| Crystal | Space group | System | Method | Remark | Result |
|---|---|---|---|---|---|
| Al5CoMn4 | P4/mmm | -0.5% isotropic strain within the (001) plane | GGA-PBEsol | - | volume 12.4 Å³/atom |
| Fe5Ti | F-43m | - | SevenNet-l3i5 (machine-learned potential) | without LO-TO splitting | highest phonon wavenumber at q = 0 (without LO–TO splitting) 390 cm-1 |